DFT results

LiNbB4 in #191 by DFT (r2SCAN) => magnetic moment 0.00 μB per atom